DFT results

formula	symmetry	method	remark	result
PtSiZn	F4̄3m, cubic	GGA-PBEsol	-	density of electronic states g(E) within roughly 0.2 eV on either side of the Fermi level 0.383 states/eV per atom; average band velocity magnitude at EF 10.21 10⁵ m/s; Hill shear modulus 13.30 GPa; isotropic Young's modulus in the Voigt–Reuss–Hill (VRH) scheme 38.78 GPa; elastic constant C11 165.2 GPa; elastic constant C12 146.6 GPa
NbPt2Ge3	Pm	r²SCAN	-	calculated energy band gap 0.00 eV
Sc4AsN3	Pm-3m	PET-OMAD-S (machine-learned potential)	doubtful: the cell and its end members may not have kept one structure	energy relative to the composition-weighted average of ScN and ScAs in their Fm3̄m forms 494.4 meV/atom
LaNSbZn	R3m, rhombohedral	HSE	-	lowest ω_opt(Γ) (< 0 if imaginary) 76.85 cm⁻¹